r²SCAN run on SnAl6ZnN8 (space group P-42m), Pb substitutional on Al (Pb_Al) (site 3 of 3), 1-in-12 replacement finished: unit-cell parameter a = 4.542 Å, unit-cell parameter c = 9.001 Å, ⟨d⟩ from the doped site to its 4 NNs = 2.261 Å, change in average atomic volume = 4.130 %
r2SCAN+SOC run on AuYMg2 (space group Cmcm), (001) face, 12.0 Å thick film finished: average DOS within approximately ±0.2 eV of the Fermi level = 0.627 states/eV per atom
HSE06 run on Hf2NaN3 (space group P-3m1), K substitutional on Na (K_Na), 1-in-4 replacement (remark: doubtful: it includes the strain energy of another functional's geometry) finished: ΔE_sub = 0.85 eV
HSE06 run on In3Au2 (space group P6_3/mmc), (0001) face, 19.9 Å thick film finished: theoretical bandgap energy = 0.00 eV
HSE12s run on magnesium boron nitride (space group P4/mmm) finished: theoretical bandgap energy = 1.36 eV
MVS run on Al2InP2As (space group Cm) (remark: doubtful) finished: effective mass of electrons = 0.33 m0
HSE06 run on Pd5Hf3 (space group P4/mmm), (110) face, 4.8 Å thick film finished: theoretical bandgap energy = 0.00 eV
MACE-MPA-0 (machine-learned potential) run on CuAu2 (space group I4/mmm), (001) face, 11.0 Å thick film finished: E_surf = 0.65 J m⁻²
HSE06 run on BiRhMg2O6 (space group R3), neutral native Mg interstitial (Mg_i), vs. pure elements, 40 atoms/cell (remark: doubtful: it includes the strain energy of another functional's geometry) finished: E_f = -2.33 eV
LDA run on GaTlO2 (space group Ima2), (010) face, 8.0 Å thick film (remark: doubtful: it includes the strain energy of another functional's geometry) finished: E_surf = 0.94 J m⁻²
HSE06 run on MgHf2Ni4Al (space group P-3m1), (10-10) surface, 10.7 Å film finished: average DOS within approximately ±0.2 eV of the Fermi level = 0.415 states/eV per atom
LDA run on MgBaO2 (space group Pnma) (remark: doubtful: it includes the strain energy of another functional's geometry) finished: ΔH_f = -2.98 eV per atom
r²SCAN run on Al8W5Mo (space group Cmmm) finished: volume = 15.3 Å3/atom
r2SCAN+D3(BJ)-ATM run on diniobium carbide (space group P-3m1), Al substitutional on Nb (Al_Nb), 1-in-18 replacement finished: ΔE_sub = 1.27 eV
r2SCAN+rVV10 run on Chevrel-phase Mo3Te4, Ti substitutional on Mo (Ti_Mo), 1-in-12 replacement finished: ΔE_sub = -0.77 eV
rVV10 run on Hf3Ta2S2Se8 (space group Cm), neutral Ta vacancy (next to 1 S and 5 Se), 30-atom cell, from the pure elements (remark: doubtful: it relaxed to a cell whose proportions differ from the given one's by over 8%) finished: E_f = 2.84 eV